{"formula": "hexagonal lanthanum sesquioxide", "case": "Ca substitutional on La", "xc": "DFT-r2SCAN", "net atomic charge of Ca from Bader analysis, defect charge state +1 [e]": 1.57, "net atomic charge of Ca from Bader analysis, defect charge state -1 [e]": 1.57}